Calculated properties

## an O vacancy near the interface of amorphous Al2O3 on ZnO(11-20), 5.5 Å into the ZnO from interface 1, total charge +2, reaction: H in the O vacancy + H on a nearby anion → the vacancy + H2
HSE06 + transition-state theory with a kT/h prefactor results
remark: one path at one site in one model; not checked against measurements
log10 kr (s⁻¹, ZPE-corrected, T = 125 °C): 8.0
log10 kr (s⁻¹, ZPE-corrected, T = 400 °C): 10.2